Relaxed structures from a DFT study of Mn on Ga's site at the perfect basal screw dislocation in GaN (P63mc)

They can include metastable forms and reference structures, such as a clean host or a free molecule. Learned potentials proposed many of the starting structures, and made any amorphous part.

The defect in the perfect supercell (Ga287MnN288, net moment 4 μB), relaxed in r2SCAN:
576
Lattice="16.5425 -15.5511 0 16.5425 15.5511 0 0 0 12.7345" pbc="T T T"
N 18.381 -13.641 0.002
Ga 14.699 -12.966 0
N 14.703 -11.013 0
N 20.215 -11.028 0
Ga 12.864 -10.373 0
Ga 18.381 -10.38 0
N 12.867 -8.42 0
N 18.381 -8.428 0
N 23.895 -8.42 0
Ga 9.19 -7.78 0
Ga 14.705 -7.785 0
Ga 20.218 -7.784 0
N 9.191 -5.826 0
N 14.706 -5.831 0
N 20.218 -5.831 0
N 25.732 -5.827 0
Ga 7.353 -5.186 0
Ga 12.868 -5.19 0
Ga 18.381 -5.191 0
Ga 23.893 -5.19 0
N 7.355 -3.234 0
N 12.868 -3.236 0
N 18.38 -3.237 0
N 23.892 -3.237 0
N 29.406 -3.234 0
Ga 3.687 -2.584 -0.001
Ga 9.193 -2.596 0
Ga 14.706 -2.597 0
Ga 20.218 -2.597 0
Ga 25.73 -2.597 0
N 3.735 -0.63 -0.001
N 9.197 -0.643 0
N 14.707 -0.644 0
N 20.218 -0.644 0
N 25.729 -0.644 0
N 31.24 -0.642 0
Mn 1.839 -0.004 0.001
Ga 7.358 -0.006 0
Ga 12.869 -0.005 0
Ga 18.38 -0.004 0
Ga 23.891 -0.005 0
Ga 29.403 -0.005 0
N 7.356 1.948 0
N 12.869 1.949 0
N 18.38 1.949 0
N 23.892 1.949 0
N 29.404 1.948 0
Ga 3.695 2.568 0
Ga 9.194 2.587 0
Ga 14.706 2.589 0
Ga 20.218 2.589 0
Ga 25.73 2.588 0
N 9.192 4.54 0
N 14.706 4.542 0
N 20.218 4.542 0
N 25.731 4.541 0
Ga 7.354 5.178 0
Ga 12.868 5.18 0
Ga 18.381 5.182 0
Ga 23.893 5.18 0
N 12.867 7.134 0
N 18.381 7.136 0
N 23.894 7.134 0
Ga 9.191 7.771 0
Ga 14.705 7.774 0
Ga 20.218 7.777 0
N 14.704 9.727 0
N 20.217 9.732 0
Ga 12.865 10.364 0
Ga 18.381 10.377 0
N 18.381 12.339 0
Ga 14.701 12.958 0
N 15.614 -13.603 1.594
Ga 17.452 -12.982 1.608
N 11.946 -11.011 1.592
N 17.463 -11.027 1.589
Ga 15.623 -10.379 1.592
Ga 21.138 -10.379 1.592
N 10.109 -8.419 1.592
N 15.625 -8.425 1.592
N 21.137 -8.425 1.591
Ga 11.947 -7.781 1.592
Ga 17.462 -7.784 1.591
Ga 22.975 -7.783 1.592
N 6.433 -5.825 1.592
N 11.948 -5.828 1.592
N 17.462 -5.831 1.591
N 22.974 -5.829 1.592
Ga 10.11 -5.188 1.592
Ga 15.624 -5.191 1.592
Ga 21.137 -5.191 1.592
Ga 26.651 -5.188 1.592
N 4.598 -3.23 1.593
N 10.112 -3.235 1.592
N 15.625 -3.237 1.592
N 21.136 -3.237 1.592
N 26.649 -3.235 1.592
Ga 6.438 -2.593 1.593
Ga 11.95 -2.597 1.592
Ga 17.462 -2.598 1.592
Ga 22.974 -2.597 1.592
Ga 28.487 -2.596 1.592
N 0.889 -0.629 1.64
N 6.452 -0.642 1.599
N 11.952 -0.644 1.592
N 17.462 -0.644 1.592
N 22.973 -0.644 1.592
N 28.484 -0.643 1.592
Ga 4.611 -0.007 1.598
Ga 10.114 -0.005 1.592
Ga 15.625 -0.004 1.592
Ga 21.136 -0.005 1.592
Ga 26.647 -0.005 1.592
Ga 32.15 -0.006 1.6
N 4.603 1.948 1.597
N 10.113 1.949 1.592
N 15.625 1.949 1.592
N 21.136 1.949 1.592
N 26.648 1.949 1.592
Ga 6.441 2.586 1.594
Ga 11.95 2.588 1.592
Ga 17.462 2.589 1.592
Ga 22.974 2.588 1.592
Ga 28.486 2.587 1.592
N 6.435 4.54 1.592
N 11.949 4.541 1.592
N 17.462 4.542 1.591
N 22.974 4.542 1.592
Ga 10.111 5.179 1.592
Ga 15.625 5.182 1.592
Ga 21.137 5.182 1.591
Ga 26.65 5.179 1.592
N 10.11 7.132 1.592
N 15.625 7.136 1.592
N 21.137 7.136 1.591
Ga 11.948 7.772 1.592
Ga 17.462 7.777 1.591
Ga 22.975 7.773 1.592
N 11.947 9.725 1.592
N 17.462 9.732 1.59
Ga 15.623 10.367 1.592
Ga 21.138 10.367 1.592
N 15.621 12.321 1.592
Ga 17.456 12.968 1.599
N 18.383 -13.603 3.191
Ga 14.698 -12.965 3.187
N 14.703 -11.012 3.185
N 20.22 -11.013 3.184
Ga 12.865 -10.373 3.184
Ga 18.381 -10.379 3.184
N 12.866 -8.42 3.184
N 18.38 -8.425 3.182
N 23.895 -8.42 3.184
Ga 9.19 -7.78 3.184
Ga 14.705 -7.783 3.183
Ga 20.218 -7.785 3.183
N 9.191 -5.827 3.184
N 14.705 -5.83 3.183
N 20.218 -5.831 3.183
N 25.732 -5.827 3.184
Ga 7.354 -5.188 3.184
Ga 12.868 -5.189 3.184
Ga 18.381 -5.191 3.183
Ga 23.894 -5.189 3.184
N 7.356 -3.235 3.185
N 12.868 -3.236 3.184
N 18.38 -3.237 3.183
N 23.892 -3.236 3.184
N 29.405 -3.235 3.184
Ga 3.678 -2.593 3.185
Ga 9.194 -2.597 3.184
Ga 14.706 -2.597 3.184
Ga 20.218 -2.597 3.183
Ga 25.73 -2.597 3.184
N 3.68 -0.642 3.186
N 9.199 -0.643 3.186
N 14.707 -0.644 3.184
N 20.218 -0.644 3.183
N 25.728 -0.643 3.184
N 31.229 -0.642 3.193
Ga 1.838 -0.006 3.196
Ga 7.363 -0.004 3.188
Ga 12.87 -0.005 3.184
Ga 18.38 -0.005 3.183
Ga 23.891 -0.005 3.184
Ga 29.398 -0.004 3.187
N 7.358 1.949 3.186
N 12.869 1.949 3.184
N 18.38 1.949 3.183
N 23.892 1.949 3.184
N 29.403 1.949 3.185
Ga 3.679 2.585 3.186
Ga 9.195 2.588 3.184
Ga 14.706 2.588 3.183
Ga 20.218 2.589 3.183
Ga 25.73 2.588 3.184
N 9.192 4.541 3.184
N 14.706 4.542 3.183
N 20.218 4.542 3.183
N 25.731 4.541 3.184
Ga 7.354 5.178 3.184
Ga 12.868 5.18 3.184
Ga 18.38 5.182 3.183
Ga 23.893 5.18 3.184
N 12.867 7.133 3.184
N 18.38 7.136 3.183
N 23.894 7.133 3.183
Ga 9.19 7.771 3.184
Ga 14.705 7.773 3.183
Ga 20.218 7.774 3.183
N 14.704 9.727 3.183
N 20.219 9.728 3.183
Ga 12.865 10.364 3.184
Ga 18.381 10.367 3.184
N 18.381 12.321 3.185
Ga 14.7 12.958 3.186
N 15.622 -13.603 4.776
Ga 17.46 -12.964 4.779
N 11.946 -11.01 4.776
N 17.46 -11.011 4.776
Ga 15.622 -10.373 4.776
Ga 21.139 -10.373 4.776
N 10.109 -8.419 4.775
N 15.623 -8.42 4.776
N 21.138 -8.42 4.775
Ga 11.947 -7.781 4.776
Ga 17.462 -7.783 4.775
Ga 22.976 -7.781 4.775
N 6.434 -5.826 4.775
N 11.949 -5.828 4.775
N 17.462 -5.83 4.775
N 22.975 -5.828 4.775
Ga 10.111 -5.189 4.776
Ga 15.624 -5.19 4.775
Ga 21.137 -5.19 4.775
Ga 26.651 -5.189 4.776
N 4.598 -3.234 4.776
N 10.112 -3.236 4.776
N 15.625 -3.237 4.775
N 21.136 -3.237 4.775
N 26.649 -3.236 4.776
Ga 6.436 -2.596 4.776
Ga 11.95 -2.597 4.776
Ga 17.462 -2.598 4.775
Ga 22.974 -2.597 4.775
Ga 28.486 -2.596 4.776
N 0.917 -0.642 4.787
N 6.439 -0.643 4.776
N 11.953 -0.644 4.776
N 17.463 -0.644 4.775
N 22.973 -0.644 4.775
N 28.481 -0.643 4.778
Ga 4.6 -0.005 4.777
Ga 10.116 -0.004 4.777
Ga 15.625 -0.005 4.775
Ga 21.136 -0.005 4.775
Ga 26.645 -0.005 4.777
Ga 32.163 -0.007 4.776
N 4.599 1.949 4.777
N 10.114 1.949 4.776
N 15.625 1.949 4.775
N 21.136 1.949 4.775
N 26.647 1.949 4.776
Ga 6.437 2.587 4.776
Ga 11.951 2.588 4.776
Ga 17.462 2.589 4.775
Ga 22.973 2.588 4.775
Ga 28.485 2.588 4.777
N 6.435 4.54 4.776
N 11.949 4.541 4.775
N 17.462 4.542 4.775
N 22.974 4.541 4.775
Ga 10.111 5.179 4.776
Ga 15.624 5.181 4.775
Ga 21.137 5.181 4.775
Ga 26.65 5.179 4.776
N 10.11 7.133 4.775
N 15.624 7.134 4.775
N 21.137 7.134 4.775
Ga 11.948 7.772 4.776
Ga 17.462 7.774 4.775
Ga 22.976 7.772 4.775
N 11.947 9.725 4.776
N 17.462 9.727 4.775
Ga 15.623 10.365 4.776
Ga 21.139 10.364 4.776
N 15.622 12.318 4.776
Ga 17.461 12.958 4.778
N 18.383 -13.601 6.368
Ga 14.702 -12.966 6.368
N 14.703 -11.012 6.367
N 20.219 -11.011 6.367
Ga 12.865 -10.372 6.367
Ga 18.381 -10.373 6.368
N 12.866 -8.419 6.367
N 18.381 -8.42 6.367
N 23.895 -8.419 6.367
Ga 9.19 -7.78 6.367
Ga 14.704 -7.781 6.367
Ga 20.219 -7.782 6.367
N 9.191 -5.827 6.367
N 14.705 -5.828 6.367
N 20.218 -5.829 6.367
N 25.732 -5.827 6.367
Ga 7.354 -5.188 6.367
Ga 12.868 -5.189 6.367
Ga 18.38 -5.191 6.367
Ga 23.894 -5.189 6.367
N 7.355 -3.235 6.367
N 12.869 -3.236 6.367
N 18.38 -3.237 6.367
N 23.892 -3.236 6.367
N 29.407 -3.235 6.367
Ga 3.677 -2.595 6.367
Ga 9.193 -2.597 6.367
Ga 14.707 -2.598 6.367
Ga 20.218 -2.598 6.367
Ga 25.73 -2.597 6.367
N 3.679 -0.642 6.367
N 9.195 -0.643 6.367
N 14.708 -0.644 6.367
N 20.218 -0.644 6.367
N 25.726 -0.644 6.367
N 31.241 -0.642 6.367
Ga 1.84 -0.004 6.367
Ga 7.357 -0.005 6.367
Ga 12.871 -0.005 6.367
Ga 18.38 -0.005 6.367
Ga 23.89 -0.005 6.367
Ga 29.404 -0.005 6.367
N 7.356 1.949 6.367
N 12.869 1.949 6.367
N 18.38 1.949 6.367
N 23.891 1.949 6.367
N 29.405 1.949 6.367
Ga 3.678 2.587 6.367
Ga 9.194 2.587 6.367
Ga 14.707 2.588 6.367
Ga 20.218 2.588 6.367
Ga 25.729 2.588 6.367
N 9.192 4.541 6.367
N 14.706 4.541 6.367
N 20.218 4.542 6.367
N 25.731 4.541 6.367
Ga 7.354 5.179 6.367
Ga 12.868 5.18 6.367
Ga 18.381 5.181 6.367
Ga 23.893 5.18 6.367
N 12.867 7.133 6.367
N 18.38 7.134 6.367
N 23.894 7.133 6.367
Ga 9.191 7.771 6.367
Ga 14.705 7.773 6.367
Ga 20.219 7.772 6.367
N 14.704 9.726 6.367
N 20.219 9.725 6.367
Ga 12.866 10.364 6.367
Ga 18.381 10.364 6.367
N 18.382 12.316 6.367
Ga 14.702 12.956 6.367
N 0.917 -0.643 7.947
N 15.622 -13.603 7.959
Ga 17.46 -12.965 7.956
N 11.946 -11.01 7.959
N 17.461 -11.012 7.959
Ga 15.622 -10.373 7.959
Ga 21.139 -10.373 7.959
N 10.109 -8.419 7.959
N 15.623 -8.421 7.959
N 21.138 -8.42 7.96
Ga 11.947 -7.781 7.959
Ga 17.462 -7.784 7.96
Ga 22.976 -7.781 7.959
N 6.434 -5.826 7.959
N 11.949 -5.828 7.959
N 17.462 -5.83 7.96
N 22.975 -5.828 7.959
Ga 10.111 -5.189 7.959
Ga 15.624 -5.19 7.96
Ga 21.137 -5.19 7.96
Ga 26.651 -5.189 7.959
N 4.598 -3.234 7.958
N 10.113 -3.236 7.958
N 15.625 -3.237 7.959
N 21.136 -3.237 7.959
N 26.649 -3.236 7.959
Ga 6.436 -2.596 7.958
Ga 11.95 -2.597 7.959
Ga 17.462 -2.598 7.959
Ga 22.974 -2.597 7.959
Ga 28.486 -2.596 7.959
N 6.439 -0.643 7.957
N 11.953 -0.644 7.958
N 17.463 -0.644 7.959
N 22.973 -0.644 7.959
N 28.481 -0.643 7.957
Ga 4.6 -0.005 7.957
Ga 10.116 -0.004 7.957
Ga 15.625 -0.005 7.959
Ga 21.136 -0.005 7.959
Ga 26.645 -0.005 7.958
Ga 32.163 -0.007 7.959
N 4.599 1.948 7.958
N 10.114 1.949 7.958
N 15.625 1.949 7.959
N 21.136 1.949 7.959
N 26.648 1.949 7.959
Ga 6.437 2.587 7.958
Ga 11.951 2.588 7.959
Ga 17.462 2.588 7.959
Ga 22.973 2.588 7.959
Ga 28.485 2.587 7.958
N 6.435 4.54 7.959
N 11.949 4.541 7.959
N 17.462 4.542 7.959
N 22.974 4.541 7.959
Ga 10.111 5.179 7.959
Ga 15.624 5.181 7.959
Ga 21.137 5.181 7.959
Ga 26.65 5.179 7.959
N 10.11 7.133 7.959
N 15.624 7.134 7.959
N 21.137 7.134 7.959
Ga 11.948 7.772 7.959
Ga 17.462 7.773 7.959
Ga 22.976 7.772 7.959
N 11.947 9.725 7.959
N 17.462 9.726 7.959
Ga 15.623 10.365 7.959
Ga 21.139 10.364 7.959
N 15.623 12.318 7.959
Ga 17.461 12.958 7.957
N 18.383 -13.603 9.544
Ga 14.698 -12.965 9.548
N 7.356 -3.235 9.549
Ga 3.678 -2.594 9.549
N 3.68 -0.642 9.547
N 9.2 -0.644 9.548
N 31.23 -0.642 9.542
Ga 1.839 -0.007 9.538
Ga 7.363 -0.004 9.546
Ga 29.398 -0.005 9.547
N 7.358 1.949 9.548
Ga 3.679 2.585 9.548
Ga 9.195 2.588 9.55
N 18.382 12.32 9.549
Ga 14.7 12.958 9.549
N 14.703 -11.012 9.55
N 20.22 -11.013 9.55
Ga 12.865 -10.373 9.551
Ga 18.381 -10.379 9.552
N 12.866 -8.42 9.551
N 18.38 -8.425 9.553
N 23.895 -8.42 9.551
Ga 9.19 -7.78 9.551
Ga 14.705 -7.783 9.552
Ga 20.218 -7.785 9.552
N 9.191 -5.827 9.551
N 14.706 -5.83 9.552
N 20.218 -5.831 9.552
N 25.732 -5.827 9.551
Ga 7.354 -5.188 9.55
Ga 12.868 -5.19 9.551
Ga 18.381 -5.191 9.551
Ga 23.894 -5.19 9.551
N 12.869 -3.236 9.551
N 18.38 -3.237 9.551
N 23.892 -3.236 9.551
N 29.405 -3.235 9.55
Ga 9.194 -2.597 9.55
Ga 14.706 -2.598 9.551
Ga 20.218 -2.597 9.551
Ga 25.73 -2.597 9.551
N 14.707 -0.644 9.551
N 20.218 -0.644 9.551
N 25.728 -0.643 9.551
Ga 12.87 -0.005 9.551
Ga 18.38 -0.005 9.551
Ga 23.891 -0.005 9.551
N 12.869 1.949 9.551
N 18.38 1.949 9.551
N 23.892 1.949 9.551
N 29.403 1.949 9.55
Ga 14.706 2.588 9.551
Ga 20.218 2.589 9.551
Ga 25.73 2.588 9.551
N 9.192 4.541 9.551
N 14.706 4.542 9.551
N 20.218 4.542 9.551
N 25.731 4.541 9.551
Ga 7.354 5.178 9.551
Ga 12.868 5.18 9.551
Ga 18.38 5.182 9.551
Ga 23.893 5.18 9.551
N 12.867 7.133 9.551
N 18.38 7.136 9.552
N 23.894 7.133 9.551
Ga 9.19 7.771 9.551
Ga 14.705 7.773 9.551
Ga 20.219 7.774 9.551
N 14.704 9.726 9.551
N 20.219 9.727 9.551
Ga 12.865 10.364 9.551
Ga 18.381 10.367 9.551
N 15.615 -13.604 11.141
Ga 17.452 -12.983 11.128
N 11.946 -11.011 11.143
N 17.463 -11.028 11.146
Ga 15.623 -10.379 11.143
Ga 21.138 -10.379 11.143
N 10.109 -8.419 11.143
N 15.625 -8.425 11.143
N 21.137 -8.425 11.144
Ga 11.947 -7.781 11.143
Ga 17.462 -7.784 11.143
Ga 22.975 -7.783 11.143
N 6.434 -5.825 11.143
N 11.948 -5.828 11.143
N 17.462 -5.831 11.143
N 22.974 -5.829 11.143
Ga 10.11 -5.188 11.143
Ga 15.624 -5.191 11.143
Ga 21.137 -5.191 11.143
Ga 26.651 -5.188 11.143
N 4.598 -3.231 11.141
N 10.112 -3.235 11.142
N 15.625 -3.237 11.143
N 21.136 -3.237 11.143
N 26.649 -3.235 11.143
Ga 6.438 -2.594 11.141
Ga 11.95 -2.597 11.143
Ga 17.462 -2.598 11.143
Ga 22.974 -2.597 11.143
Ga 28.487 -2.596 11.142
N 0.89 -0.631 11.094
N 6.452 -0.642 11.134
N 11.952 -0.644 11.143
N 17.462 -0.644 11.143
N 22.973 -0.644 11.143
N 28.484 -0.643 11.142
Ga 4.612 -0.007 11.135
Ga 10.114 -0.005 11.142
Ga 15.625 -0.004 11.143
Ga 21.136 -0.005 11.143
Ga 26.647 -0.005 11.143
Ga 32.152 -0.008 11.135
N 4.603 1.948 11.137
N 10.113 1.949 11.142
N 15.625 1.949 11.143
N 21.136 1.949 11.143
N 26.648 1.949 11.143
Ga 6.441 2.586 11.141
Ga 11.95 2.588 11.143
Ga 17.462 2.589 11.143
Ga 22.974 2.588 11.143
Ga 28.486 2.587 11.143
N 6.435 4.54 11.143
N 11.949 4.541 11.143
N 17.462 4.542 11.143
N 22.974 4.542 11.143
Ga 10.111 5.179 11.143
Ga 15.625 5.182 11.143
Ga 21.137 5.182 11.143
Ga 26.65 5.179 11.143
N 10.11 7.132 11.143
N 15.625 7.136 11.143
N 21.137 7.135 11.143
Ga 11.948 7.772 11.143
Ga 17.462 7.777 11.143
Ga 22.975 7.773 11.143
N 11.947 9.725 11.143
N 17.462 9.731 11.144
Ga 15.623 10.367 11.143
Ga 21.138 10.367 11.142
N 15.621 12.32 11.142
Ga 17.457 12.967 11.134
